DFT results

- TaTc (space group Pm-3m), (110) surface: r²SCAN surface energy σ 3.23 J/m^2
- Rb2LiMnH6 (space group P-3m1), (11-20) surface: r²SCAN surface energy σ 0.36 J/m^2
- monoclinic Ag2In2GeS6 (space group Cc), (110) surface plane: r²SCAN (remark: may be polar) surface energy σ 0.40 J/m^2
- monoclinic Cu2SnSe2S (space group Cc), (110) surface plane: r²SCAN surface energy σ 0.37 J/m^2
- triclinic C11H15BF2 (space group P-1), (011) surface plane: r²SCAN+rVV10 surface energy σ 0.11 J/m^2
- monoclinic Bi3AlSb2O11 (space group Pc), (001) surface plane: r²SCAN surface energy σ 0.92 J/m^2
- Ga4GeSb2Se (space group I-4), (110) surface: r²SCAN surface energy σ 0.63 J/m^2
- spinel MgSc2S4, (210) surface plane: r²SCAN surface energy σ 0.82 J/m^2
- monoclinic LaNb7O12 (space group P21/c), (010) surface plane: r²SCAN surface energy σ 1.35 J/m^2
- monoclinic LaSiTe3 (space group P21/c), (10-2) surface plane: r²SCAN+rVV10 surface energy σ 0.45 J/m^2
- cubic BaF2 (space group Fm-3m), (331) surface plane: r²SCAN+rVV10 surface energy σ 0.55 J/m^2 [measured: BaF2 (Fm-3m): surface energy 0.28 J/m² (experimental)]
- spinel MnRh2O4, (310) surface plane: r²SCAN+U surface energy σ 1.81 J/m^2
- tetragonal AgCd2InSe4 (space group I-42m), (001) surface plane: r²SCAN+rVV10 surface energy σ 0.54 J/m^2
- monoclinic CF4 (space group C2/c), (10-1) surface plane: r²SCAN+D4 surface energy σ 0.06 J/m^2
- orthorhombic BaTeS3 (space group Pnma), (110) surface plane: r²SCAN+rVV10 surface energy σ 0.41 J/m^2
- orthorhombic ZnGaAlO4 (space group Imma), (110) surface plane: r²SCAN+rVV10 surface energy σ 1.70 J/m^2